Calculated properties

## homogeneous gas-phase protolytic reaction between HfF4 and HCOOH producing Hf(HCOO)F3 and HF
transition-state theory with Eckart tunneling on CCSD(T)//ωB97X-D3(BJ) results
remark: the same calculation in ωB97M-V missed its lab check on rates; overstated, as the saddle lies below the reactants; its basis overbinds saddles with such heavy atoms, so the barrier is probably too low
log10 of the high-pressure-limit rate constant (cm³ molecule⁻¹ s⁻¹) at 100 °C: -11.6
log10 of the high-pressure-limit rate constant (cm³ molecule⁻¹ s⁻¹) at 200 °C: -12.1
log10 of the high-pressure-limit rate constant (cm³ molecule⁻¹ s⁻¹) at 300 °C: -12.4
log10 of the high-pressure-limit rate constant (cm³ molecule⁻¹ s⁻¹) at 400 °C: -12.6

## gas-phase reaction RuCp2 + SiCl(OSiH3)3 → RuCpCl + Si(OSiH3)3(cyclo[CHCHCHCHCH]), second reactant: a molecular model of a chloride; surface modeled: silica
transition-state theory with Eckart tunneling on ωB97M-V//ωB97X-D3(BJ) results
remark: not checked against measurements
log10 of the high-pressure-limit rate constant (cm³ molecule⁻¹ s⁻¹) at 100 °C: -48.3
log10 of the high-pressure-limit rate constant (cm³ molecule⁻¹ s⁻¹) at 200 °C: -41.6
log10 of the high-pressure-limit rate constant (cm³ molecule⁻¹ s⁻¹) at 300 °C: -37.2
log10 of the high-pressure-limit rate constant (cm³ molecule⁻¹ s⁻¹) at 400 °C: -34.1

## gas-phase reaction HfI4 + cyclo[OSiH2OSiH2OSiH2] → Hf(OSiH2OSiH2OSiH2I)I3, second reactant: a molecular model of a siloxane ring of three Si; surface modeled: silica
transition-state theory with Eckart tunneling on PBE0-D3(BJ)//ωB97X-D3(BJ) results
remark: not checked against measurements
log10 of the high-pressure-limit rate constant (cm³ molecule⁻¹ s⁻¹) at 100 °C: -22.3
log10 of the high-pressure-limit rate constant (cm³ molecule⁻¹ s⁻¹) at 200 °C: -20.7
log10 of the high-pressure-limit rate constant (cm³ molecule⁻¹ s⁻¹) at 300 °C: -19.6
log10 of the high-pressure-limit rate constant (cm³ molecule⁻¹ s⁻¹) at 400 °C: -18.8

## gas-phase reaction CH3CH2SH + cyclo[OSiH2OSiH2OSiH2OSiH2] → CH3CH2SSiH2OSiH2OSiH2OSiH2OH, second reactant: a molecular model of a siloxane ring of four Si; surface modeled: silica
transition-state theory with Eckart tunneling on ωB97M-V//ωB97X-D3(BJ) results
remark: not checked against measurements
log10 of the high-pressure-limit rate constant (cm³ molecule⁻¹ s⁻¹) at 100 °C: -34.3
log10 of the high-pressure-limit rate constant (cm³ molecule⁻¹ s⁻¹) at 200 °C: -30.4
log10 of the high-pressure-limit rate constant (cm³ molecule⁻¹ s⁻¹) at 300 °C: -27.8
log10 of the high-pressure-limit rate constant (cm³ molecule⁻¹ s⁻¹) at 400 °C: -26.0

## gas-phase silylation CoCp(CO)2 + SiH4 → Co(SiH3)(CO)2 + CpH
transition-state theory with Eckart tunneling on PBE0-D3(BJ)//ωB97X-D3(BJ) results
remark: not checked against measurements; needs a change of spin, so may be far slower
log10(k_∞/cm³ molecule⁻¹ s⁻¹) at 100 °C on the triplet surface: -32.3
log10(k_∞/cm³ molecule⁻¹ s⁻¹) at 200 °C on the triplet surface: -28.0
log10(k_∞/cm³ molecule⁻¹ s⁻¹) at 300 °C on the triplet surface: -25.1
log10(k_∞/cm³ molecule⁻¹ s⁻¹) at 400 °C on the triplet surface: -23.1

## gas-phase abstraction Al(CH3CH(CH3)O)(CH3)2 + CH3 → Al(CH3CH(CH2)O)(CH3)2 + CH4
transition-state theory with Eckart tunneling on PW6B95-D3(BJ)//ωB97X-D3(BJ) results
log10 of the high-pressure-limit rate constant (cm³ molecule⁻¹ s⁻¹) at 100 °C: -19.1
log10 of the high-pressure-limit rate constant (cm³ molecule⁻¹ s⁻¹) at 200 °C: -18.1
log10 of the high-pressure-limit rate constant (cm³ molecule⁻¹ s⁻¹) at 300 °C: -17.4
log10 of the high-pressure-limit rate constant (cm³ molecule⁻¹ s⁻¹) at 400 °C: -16.8

## gas-phase formation of SiH3SiCl3 and HCl from SiCl4 and SiH4 by silylation
transition-state theory with Eckart tunneling on ωB97M-V//ωB97X-D3(BJ) results
remark: not checked against measurements
log10 of the high-pressure-limit rate constant (cm³ molecule⁻¹ s⁻¹) at 100 °C: -50.8
log10 of the high-pressure-limit rate constant (cm³ molecule⁻¹ s⁻¹) at 200 °C: -42.7
log10 of the high-pressure-limit rate constant (cm³ molecule⁻¹ s⁻¹) at 300 °C: -37.4
log10 of the high-pressure-limit rate constant (cm³ molecule⁻¹ s⁻¹) at 400 °C: -33.6

## gas-phase addition pathway from WO2Cl2 + HI to WO(OH)Cl2I
transition-state theory with Eckart tunneling on r²SCAN-D4//ωB97X-D3(BJ) results
remark: not checked against measurements; part of the path wasn't followed, so the barrier may be higher; may be far slower at low pressure
log10 of the high-pressure-limit rate constant (cm³ molecule⁻¹ s⁻¹) at 100 °C: -17.9
log10 of the high-pressure-limit rate constant (cm³ molecule⁻¹ s⁻¹) at 200 °C: -17.1
log10 of the high-pressure-limit rate constant (cm³ molecule⁻¹ s⁻¹) at 300 °C: -16.4
log10 of the high-pressure-limit rate constant (cm³ molecule⁻¹ s⁻¹) at 400 °C: -16.0